Calculated properties

crystal & symmetry & case & functional & remark & result \\
\hline
MnBe3Se4 & P-43m & - & DFT-PBEsol & not the ground state & volume 18.7 Å³ per atom \\
La6Ru2Zn & C2/m & (010) surface, 7.8 Å film & DFT (r2SCAN) & - & density of states within about 0.2 eV of the Fermi level 1.015 states/eV per atom \\
Mg2VI6 & P-31m & nanosheet, number of layers: 1 & HSE12 & - & net moment 0.33 μB per atom \\
Bi6Sb3AsSe4 & P1 & - & DFT-PBEsol & - & mean distance from As to its 5 nearest neighbours 2.956 Å \\